Computed values

compound; space group; method; remark; result
trigonal Li2 S3 Se1 Ta2; P3m1; DFT-r2SCAN; -; "directional harmonic mean hole mass ⟨1/mh*⟩⁻¹ 0.585 m_e; G_Hill 61.32 GPa; VRH-averaged elastic modulus E 149.0 GPa; single-crystal elastic constant C11 206.0 GPa; single-crystal elastic constant C12 52.41 GPa"
tetragonal Ba4 Bi1 I1 Te2; I4/mmm; DFT-PBEsol; -; "directional harmonic mean hole mass ⟨1/mh*⟩⁻¹ 0.270 m_e; G_Hill 15.66 GPa; VRH-averaged elastic modulus E 39.55 GPa; single-crystal elastic constant C11 72.86 GPa; single-crystal elastic constant C12 6.83 GPa"
monoclinic C8H6Te2; P21/c; PBEsol+D3(BJ); doubtful; directional harmonic mean hole mass ⟨1/mh*⟩⁻¹ 1.747 m_e
tetragonal Hg1 Li1 Te2 Tl1; I-4m2; DFT-PBEsol; -; "directional harmonic mean hole mass ⟨1/mh*⟩⁻¹ 0.274 m_e; G_Hill 7.61 GPa; VRH-averaged elastic modulus E 21.01 GPa; single-crystal elastic constant C11 51.47 GPa; single-crystal elastic constant C12 13.84 GPa"